First-principles data

Task: estimate the DFT (PBEsol) result for HfZr2Ti3Sn3 (Amm2).
Answer: formation energy -0.5 eV/atom

Q: What does SG4 give for the (11-20) surface of Pb2SnSTe2 (P-3m1) (8.8 Å film) (remark: doubtful: it includes the strain energy of another functional's geometry)?
A: The surface energy is 0.3 J/m2.

Task: estimate the r2SCAN meta-GGA result for P substituting for In in delafossite AgInO2 (R-3m) (1 in 7).
Answer: calculated widest gap near the Fermi level 0.395 eV and calculated gap between filled and empty levels 0.000 eV
When undoped AgInO2 (α, delafossite, R-3m) is measured, the band gap is 1.9 eV.

Q: What does r2SCAN meta-GGA give for V_Cl^0 in MgAgCl3 (R-3) (40-atom supercell)?
A: The net spin moment of the cell is 1 μB and the largest spin moment on one atom is 0.149 μB.

Q: What does AM05 give for the (010) surface of MgRh2Zn3 (P21/m) (6.0 Å film) (remark: doubtful: it includes the strain energy of another functional's geometry)?
A: The surface energy is 1.9 J/m2.

Task: estimate the HSE06 hybrid DFT result for K2PdS2 (1 0 0) (Pbam) (t_film = 13.6 Å).
Answer: mean distance to the nearest neighbour 2.667 Å, distance between the film's outermost nuclei 12.73 Å and shortest distance between two atoms 2.343 Å

Task: estimate the optPBE-vdW result for Zn5SSe2Te2 (1 0 0) (I-4m2) (t_film = 8.2 Å) (remark: doubtful: it includes the strain energy of another functional's geometry).
Answer: surface energy 0.4 J/m2

Task: estimate the MACE-MPA-0 (machine-learned potential) result for La3GaO (C2/m).
Answer: shear modulus (Hill average) 14.21 GPa, Young's modulus (Hill average) 36.38 GPa, Poisson's ratio (Hill average) 0.280, longitudinal speed of sound in a polycrystal 2.862 km/s, transverse speed of sound in a polycrystal 1.582 km/s and elastic Debye temperature 170.1 K